DFT results

formula	system	method	remark	nuclear quadrupole coupling constant C_Q of ¹⁷O [MHz]	EFG tensor asymmetry
reduced-density amorphous InGaZnO4 (ρ = 5.24 g cm⁻³)	O atom (of a hydroxyl; neighbours Zn at 2.01 Å (which has 4 O), Zn at 2.10 Å (4 O), Zn at 2.19 Å (4 O); H at 0.988 Å; 0.99 Å from the defect) at interstitial H (charge -1; as a hydroxyl; nearest metals Zn at 2.4 Å, Zn at 2.5 Å, Zn at 2.6 Å, In at 3.1 Å and Ga at 3.3 Å)	LAK on r2SCAN geometries	such values missed their lab check; a learned potential made the glass; metals trap two of the electrons, and in HSE06 such forms are almost never as stable as charge +1; includes a lasting rearrangement of the glass	-4.95	0.72